DFT-PBE gives a neutral P vacancy (next to 1 Al, 2 Ga and 1 In) in In2Ga2AlP5 (space group Cm) (30-atom cell, from the pure elements) (remark: doubtful: it includes the strain energy of another functional's geometry) a formation energy of 2.98 eV.

DFT (r2SCAN) gives a neutral germanium monovacancy (next to 4 Pd, 2 Pt and 2 Si) in monoclinic GePdPtSi (space group Pm, no. 6) (relative to the pure elements, supercell of 32 atoms) (remark: doubtful: it includes the strain energy of another functional's geometry) a formation energy of 0.38 eV.